Compound & Symmetry & Case & Functional & Remark & Result \\
\hline
Cu_6/IrO₂(110) (clean surface) & - & non-reacted adsorption configuration & r²SCAN+rVV10 & this method missed its lab check; the program warned about an electronic state; the thin slab distorts & E_upright/heaped − E_flat 0.73 eV \\
amorphous SiO₂ slab bearing 4.1 OH per square nanometer of surface & - & band of the O-H stretch of hydrogen-bonded OH bonded to Si (the higher in wavenumber of 2 such; one mode per cell) at the reacting site after the step O-H* + O-Hf(OH)3* → (O)2Hf(OH)2* + H2O (earlier: HfCl4 binds at O-H and loses Cl as HCl, then H2O replaces the grafted group's Cl with OH, releasing HCl (three times)), slab model with a cell area of 1.5 nm² & rev-vdW-DF2 & not checked against measurements; one small patch, and a learned potential made the glass; the product may have lower forms & out-of-plane IR intensity per cell 9.6 km/mol \\
bare Al(111) & - & band of the Al-Cl stretch of Cl bonded to Al and Mo (mixed with the antisymmetric Mo-Cl stretch of Cl bonded to Al and Mo; Al-Mo stretch of Mo bonded to four Al and four Cl; 3 modes per cell) at the reacting site before the step MoCl4* → MoCl3* + Cl* (earlier: MoCl5 dissociates at its bond to Cl), 1.1 nm² cell & PBEsol & - & mean bond length ⟨r⟩ of the stretching bonds 2.340 Å \\
orthorhombic IrSi & Pnma, no. 62 & cleavage along the (001) plane, MnP-type structure, axes b < a < c, with a stepped cut in a cell of 5.54 × 6.50 Å & PBEsol on rescaled r²SCAN geometries & not checked against measurements; may be of another magnetic state & relaxed cleavage energy (sum over both faces, most stable structure found in r2SCAN) 4.57 J/m² \\
substitutional fluorine impurity (F_O) in amorphous In-Ga-Zn-O of composition In:Ga:Zn = 1:1:4 & - & O site originally coordinated by Ga (1.82 Å) and two Zn (1.90 and 1.94 Å) & HISS & a learned potential made the glass; not checked against measurements; one site in one model; one of its charges may have a lower form & transition level ε(−/+) measured down from the CBM -0.15 eV \\
Nb4/Ir(111) & - & non-reacted adsorption configuration & RPBE & the same calculation in r2SCAN+rVV10 missed its lab check & E_upright/heaped − E_flat 1.09 eV \\
4H-SiC & - & (Ga_Si–Hᵢ) defect complex, 4H polytype, charge -1, spin 1/2, on the quasi-cubic site of Si, about Cs symmetry, nucleus: C with 3 Si at 1.85 to 1.87 Å, 1 Ga at 2.01 Å and 1 H at 2.07 Å, 2.07 Å from the atom with the most spin, mean of 2 alike & r²SCAN on HSE06 geometries & this charge is never the stable one & ∫(ρ↑ − ρ↓) dV over the atom's Voronoi cell 0.046 electrons \\
dimerized Ge(100)-(2×1) with one terminal Ge-H bond per dimer atom & - & etch step (*Ge)2(*GeH)Ge(OH) + H2O(g) → (*Ge)2Ge(OH)2 + *GeH2 (H2O breaking the Ge-Ge dimer bond), lateral cell size: 1.28 nm² & HSE06-D3(BJ)//r²SCAN+rVV10 & r2SCAN+rVV10 missed its lab check on barriers & activation barrier relative to the adsorbed reactants 1.30 eV; TS energy relative to isolated reactants 0.84 eV; reverse activation energy 0.99 eV \\
a-Ga₂O₃ & - & one N2 molecule, lowest-energy interstitial site of one cell, centre 2.12 Å from the nearest pristine host atom, shortest contact with the host N···O 2.47 Å & rev-vdW-DF2 on r²SCAN+rVV10 geometries & not checked against measurements; a learned potential made the glass & E_sol (vs. free gas, < 0 if bound) 1.22 eV \\
*CH₃C → *CH₂C + *H on NiAl(100) (Al-terminated) & - & - & optB88-vdW//rev-vdW-DF2 & the same calculation in rev-vdW-DF2 missed its lab check & barrier height from the adsorbed reactant to the transition state 1.29 eV \\
rock-salt AlN co-doped with 8.33 at.% Li and 8.33 at.% Ta (cation basis) & - & σ = 0, single SQS configuration, Al₄₀Li₄Ta₄N₄₈ & r²SCAN+rVV10 & the same calculation in HSE06 missed its lab check & theoretical E_g (counting any defect levels) 1.6 eV \\
adsorbate-free Pd (111) facet & - & C atom (in C2H6Al; bonded to 3 H and Al, and to Pd of the surface) of the adsorbed product of the step AlMe3 → AlMe2* + Me*, at a coverage of 0.95/nm² & PBEsol ΔSCF on r²SCAN+rVV10 geometries & not checked against measurements; the product may have lower forms & ΔBE(C 1s) vs. C bonded to 3 H and Al in AlMe3(g) (adsorbate-free surface work function added) -0.69 eV \\
zinc-blende GaAs & - & Nb_Ga, ground-state structure at each charge state q & HSE06 & - & formation energy change ΔE_form at the VBM for defect charge +1 and a -1.5% hydrostatic change in cell volume 61 meV; formation energy change ΔE_form at the VBM for defect charge +1 and a +1.5% hydrostatic change in cell volume -58 meV; strain-induced change in formation energy of the defect in charge state +1 with the Fermi level at the valence band maximum, most favourable orientation, (001) biaxial strain of -2% 116 meV; strain-induced change in formation energy of the defect in charge state +1 with the Fermi level at the valence band maximum, most favourable orientation, (001) biaxial strain of +2% 12 meV; formation energy at -1% strain under [110] uniaxial stress relative to the unstrained crystal, charge state +1, energetically most favourable orientation, Fermi level at the valence band maximum 69 meV; formation energy at +1% strain under [110] uniaxial stress relative to the unstrained crystal, charge state +1, energetically most favourable orientation, Fermi level at the valence band maximum 4 meV \\
amorphous Ga-Zn oxide (Ga:Zn = 2:1) & - & Ga atom (bonded to 4 O at 1.81 to 1.87 Å), defect-free, quenched sample 8 & LAK on r²SCAN geometries & such values missed their lab check; a learned potential made the glass; the sign means little, as η is near 1 & ⁷¹Ga C_Q 11.6 MHz \\
clean tetragonal SrTiO₃(001) with TiO₂ as the outermost layer & - & etch step *OH + *OH → *O + H2O(g) (H2O forming from OH and a neighbouring OH; once the site has reacted with 2 HCl), in-plane supercell area: 1.21 nm2 & ωB97M-V//r²SCAN+rVV10 & not checked against measurements; other bonds change too; the initial surface may have a lower form & reaction energy with products at infinite separation, best site found 1.61 eV \\
2H-WS₂ (P63/mmc) substitutionally doped with vanadium to 5.7×10²⁰ cm⁻³ (3.12% of the tungsten sites) & - & bulk layered host at its undoped r2SCAN+rVV10 lattice constants, regularly spaced neutral dopants, without spin-orbit effects & HSE06 on r²SCAN+rVV10 geometries & this method missed its lab check & theoretical change in the gap between the host-like VBM and CBM on doping -0.094 eV \\
Pd_Ta in a-Ta₅₀C₂₅N₂₅ & - & average over sites & PBEsol on r²SCAN geometries & not checked against measurements; a learned potential made the glass; some hops end in hardly any well; some hops differ from the host atom's; only 2 sites gave a value; sites were chosen for an easy hop of the host's atom & vacancy-assisted diffusion activation energy measured from the Ta self-diffusion value (difference of migration barriers, less the binding to the vacancy) -1.03 eV \\
wurtzite GaN & - & (Al_Ga–V_Ga) defect complex, M_tot = 2 μ_B at q = +1, M_tot = 3 μ_B at q = 0, metastable state at q = +1 & DD-r²SCAN & may be a broken-symmetry spin state; the spin is unsure; the carrier changes its orbital on the way; such barriers missed their lab check, and real ones can be far lower & classical activation energy for hole capture at charge 0, from the CC diagram 0.07 eV; ΔE_b for h⁺ capture (Marcus), initial charge state 0 0.13 eV \\
interstitial molecular O₂ in amorphous indium gallium oxide (In:Ga = 3:1) & - & next to a void, where at charge 0 it settles as molecular O₂ in the triplet state, both O atoms lacking bonds to metal cations & HSE06 & a learned potential made the glass; not checked against measurements, and a related check on crystals missed; one site in one model & correlation energy U 0.23 eV \\
CH₂-bridged OSG (SiCOH) with CH₂ at 25% of the bridging sites (modeled as Si₃₂C₁₆O₄₈H₃₂) & - & one H2 molecule, at one cell's bottleneck, in a ring of 8 Si, 2 C and 6 O atoms, centred 2.17 Å from the nearest atom of the undisturbed glass, closest contact H to H 2.06 Å & PBE0-D3(BJ) on r²SCAN+rVV10 geometries & not checked against measurements; the glass is a bond-switching model & permeation energy barrier ΔE_perm (top of the easiest pathway through the glass, with the free gas as zero) 0.29 eV; migration energy E_m (deepest site to the peak of the lowest-barrier path across the glass) 0.45 eV \\
amorphous In₂O₃ & - & O atom (of a hydroxyl; neighbours In at 2.23 Å (which has 7 O), In at 2.24 Å (6 O), In at 2.52 Å (5 O); H at 0.967 Å; 0.97 Å from the defect) at interstitial H (charge -1; as a hydroxyl; nearest metals In at 2.5 Å, In at 2.7 Å, In at 2.9 Å, In at 2.9 Å and In at 3.1 Å) & r2SCAN & such values missed their lab check; a learned potential made the glass; the structure isn't a minimum in HSE06; it may ionize in a larger cell; metals trap two of the electrons, and in HSE06 such forms are almost never as stable as charge +1 & nuclear quadrupole coupling constant C_Q of ¹⁷O -6.87 MHz; electric field gradient asymmetry parameter 0.45 \\
adsorbate-free W (110) facet & - & C atom (in C4H10AlO; bonded to H, O and 2 C) of the adsorbed product of the step AlMe2(OiPr) → AlMe(OiPr)* + Me*, at a coverage of 0.88/nm² & PBEsol ΔSCF on r²SCAN+rVV10 geometries & not checked against measurements; the product may have lower forms & core-level C 1s binding-energy shift (relative to C bonded to H, O and 2 C in gaseous AlMe2(OiPr), after adding the adsorbate-free surface's work function) -0.74 eV \\
gaseous InHMeCl & - & name: chlorohydrido(methyl)indium & binary-encounter-Bethe (BEB) theory on Hartree-Fock orbitals with an ωB97M-V threshold & this method missed its lab check & maximum of the total ionization cross section σ_ion(E) for electron collisions 10.5 Å² \\
the intermediate in the aqueous cleavage of the Ge-O bond of GeH(GeH3)2-OH (a cluster model of germanium) by acid hydrolysis with H3O⁺ & - & 3 further explicit waters, etchant at 1 mol/L, associative path; at this point: adduct & B3LYP-D4/C-PCM & - & internuclear distance of the scissile Ge–O bond to the leaving group 2.013 Å \\